First-principles data

## clean Si(111)-2×2 with adatoms, band of the antisymmetric Sn-H stretch of SnH3 bonded to Si (2 modes per cell) at the reacting site after the step SnH4(g) → SnH3* + H* (at an adatom and the nearest rest atom (bare Si and bare Si)), 1.5 nm² supercell
rev-vdW-DF2 results
remark: not checked against measurements; the product may have lower forms
out-of-plane IR intensity per cell: 0.3 km/mol

## hydroxylated α-cristobalite SiO2(101) (single silanols, 4.9 OH/nm²), band of the symmetric Ru-C stretch of CH bonded to two C and Ru (one mode per cell) at the reacting site after the step O-H* + RuCp2 → O-Ru(C5H5)* + CpH, 1.6 nm² supercell
PBEsol results
remark: not checked against measurements; the product may have lower forms; less sure, as it couples to atoms that were held
out-of-plane IR intensity per cell: 9.2 km/mol